With PET-OMat-S (machine-learned potential), we obtain for V2Se3 [R-3c] (remark: not the ground state) a softest optical mode frequency at q = 0 (negative if unstable) of -46.78 cm⁻¹. With r²SCAN, we obtain for ordered Cd0.25Zn0.75S [Amm2] ((001)-plane biaxial strain: +0.8%) a softest optical mode frequency at q = 0 (negative if unstable) of 52.70 cm⁻¹, an average electronic part of the relative permittivity of 5.475 and an orientationally averaged refractive index in the long-wavelength limit of 2.340. With MEAM (force field), we obtain for Pt3Cu2 [R-3m] (pressurized to 8 GPa) a softest optical mode frequency at q = 0 (negative if unstable) of 46.79 cm⁻¹. With HSE06, we obtain for HfTa2Nb2 [C2/m] a softest optical mode frequency at q = 0 (negative if unstable) of 27.07 cm⁻¹. With PET-OMat-S (machine-learned potential), we obtain for TaCu2Al3 [P4/mmm] a softest optical mode frequency at q = 0 (negative if unstable) of 80.91 cm⁻¹. With PBEsol, we obtain for BaCaSnO4 [Cmcm] a softest optical mode frequency at q = 0 (negative if unstable) of -160.9 cm⁻¹, an average electronic part of the relative permittivity of 4.244 and an orientationally averaged refractive index in the long-wavelength limit of 2.060. With r²SCAN, we obtain for L12 Ag3In (+1% axial strain along [111] at fixed cross-section) a softest optical mode frequency at q = 0 (negative if unstable) of 86.12 cm⁻¹. Calculations on Ba3SrNb2O9 [P-3m1] (+3% uniaxial strain along [11-20]) with r²SCAN yield a softest optical mode frequency at q = 0 (negative if unstable) of -104.4 cm⁻¹, an average electronic part of the relative permittivity of 4.248 and an orientationally averaged refractive index in the long-wavelength limit of 2.061.